Crystal & Symmetry & Theory & Result \\
\hline
CaLaSn6 & Fm-3m & r²SCAN & density 6.78 g/cm3; decomposition energy ΔE$_d$ (compound minus competing phases) 29 meV atom⁻¹; cohesive energy per atom 3.62 eV atom⁻¹; electronic density of states at the Fermi level N(E$_F$) 0.50 per eV per atom \\
KBa$_7$Fe$_2$Ti$_3$Nb$_3$O$_{24}$ & R3m, rhombohedral & r2SCAN+U & density 6.05 g/cm3; decomposition energy ΔE$_d$ (compound minus competing phases) 7 meV atom⁻¹ \\
TlBi$_3$Te$_2$I$_6$ & C2, monoclinic & r2SCAN+rVV10 & density 6.12 g/cm3; cohesive energy per atom 2.44 eV atom⁻¹ \\
TlSmW$_2$O$_8$ & C2/c, monoclinic & r2SCAN+rVV10 & density 8.71 g/cm3; decomposition energy ΔE$_d$ (compound minus competing phases) -37 meV atom⁻¹ \\
NiWO4 & P-1 & r2SCAN+U & density 6.79 g/cm3; decomposition energy ΔE$_d$ (compound minus competing phases) 51 meV atom⁻¹ \\
pyrochlore Gd$_2$Mn$_2$O$_7$ & - & r²SCAN & density 7.15 g/cm3; decomposition energy ΔE$_d$ (compound minus competing phases) -40 meV atom⁻¹; cohesive energy per atom 6.00 eV atom⁻¹ \\
SrCa$_2$LaIr & Cmcm, orthorhombic & r²SCAN & density 4.19 g/cm3; decomposition energy ΔE$_d$ (compound minus competing phases) -2 meV atom⁻¹; cohesive energy per atom 3.76 eV atom⁻¹; electronic density of states at the Fermi level N(E$_F$) 0.77 per eV per atom \\
MgSi$_2$C$_2$ & R-3m, rhombohedral & r²SCAN & density 3.08 g/cm3; decomposition energy ΔE$_d$ (compound minus competing phases) 91 meV atom⁻¹; cohesive energy per atom 5.40 eV atom⁻¹ \\